r²SCAN run on (10-11)-oriented Ni3Sn-type InTi3 surface, 2 Ti termination above TiIn finished: azimuthally averaged tensile surface stress = 0.4 N/m
r²SCAN run on (121)-oriented AuLi3S2 surface (space group Ibam, no. 72), a half-occupied layer of Au termination above Li finished: azimuthally averaged tensile surface stress = 0.0 N/m
r²SCAN run on MnRhSi (space group Pnma), (100) surface, ending in Mn over Rh finished: azimuthally averaged tensile surface stress = -0.1 N/m
r²SCAN run on (101)-oriented SnPdY surface (space group Pnma, no. 62), Y termination above SnPdY finished: azimuthally averaged tensile surface stress = 0.5 N/m
r²SCAN run on (10-10)-oriented lambda-Fe2W surface, W2Fe termination above 2 Fe finished: azimuthally averaged tensile surface stress = 2.2 N/m
r²SCAN run on (110)-oriented AlFeMnTa surface (space group F-43m, no. 216), AlFeMnTa termination above AlFeMnTa finished: azimuthally averaged tensile surface stress = 2.2 N/m
r²SCAN run on (100)-oriented Mo3W surface (space group Fm-3m, no. 225), a half-occupied layer of Mo termination above WMo finished: azimuthally averaged tensile surface stress = 2.5 N/m
r²SCAN run on (001)-oriented Ni2GeSi surface (space group P2_1/m, no. 11), Ge termination above Ni finished: azimuthally averaged tensile surface stress = 1.3 N/m
r²SCAN run on (11-23)-oriented Zr3O surface (space group R-3c, no. 167), a half-occupied layer of O termination above 3 Zr finished: azimuthally averaged tensile surface stress = 1.8 N/m
r²SCAN run on (001)-oriented calcium magnesium silicide surface (space group Pnma, no. 62), Ca termination above Si finished: azimuthally averaged tensile surface stress = 0.1 N/m
r²SCAN+U run on (001)-oriented Ruddlesden-Popper Fe2Sr3O6 surface (space group I4/mmm, no. 139), O termination above Sr finished: azimuthally averaged tensile surface stress = 1.3 N/m
r²SCAN run on (10-11)-oriented RhNi3Mg2 surface (space group R-3m, no. 166), a half-occupied layer of Ni termination above Mg finished: azimuthally averaged tensile surface stress = 1.5 N/m